Formula	Case	Theory	Remark	Quadrupole coupling C_Q of ¹⁷O [MHz]
low-density a-InGaZnO4 model with ρ = 5.53 g·cm⁻³	O atom (bonded to 2 In and 1 Ga; 2.93 Å from the defect) at interstitial H (charge +1; as a hydroxyl; nearest metals In at 2.6 Å, In at 2.6 Å, Ga at 2.8 Å, Zn at 3.1 Å and In at 3.1 Å)	HSE06 on r²SCAN geometries	such values missed their lab check; a learned potential made the glass; includes a lasting rearrangement of the glass	5.12